1. BaFeCoP2 in I-4m2: HSE12s volume 17 Å³ per atom